Computed values

We ran DFT-HSE06 on Ca₃Mg₄Y₂(112̄0) surface in P3̄m1 (11.0 Å thick film) and found that its WF is 3.3 eV. We ran PET-MAD-S 1.6 (machine-learned potential) on Ti₈Ta₆Al in R3̄ and found that its frequency of the lowest Γ-point optical mode (negative values denote imaginary frequencies) is 59.48 cm⁻¹.